non-crystalline HfO2 confined between the (001) faces of two Ti3AlC electrodes, C atom (bonded to 5 Ti at 2.04 to 2.10 Å; 2.1 Å from the defect's centre; 1.9 Å into the electrode from the electrode's outer plane) at a Ti vacancy (in the electrode's outer plane) in a stack; r2SCAN ΔSCF (remark: atoms' shifts narrowly missed their lab check; one small model of the interface; the stack's own moments are left out); C 1s chemical shift relative to the same atom in the absence of the defect -0.34 eV
aqueous-phase reaction of HF2⁻ with Ge(GeH3)(OH)2-GeH3 (Ge cluster model) that breaks the Ge-Ge bond, 1 extra explicit H2O, 1 M etchant, associative mechanism; r2SCAN-D4/SMD//B3LYP-D4 (remark: this method missed its lab check; the change with temperature is unreliable; with so few waters the barrier may be far off; ωB97M-V's barriers for Ge and SiGe are far above those from measured etch rates); log10 of the Eyring rate constant per bond (s⁻¹) at 80 °C and 1 M etchant -4.2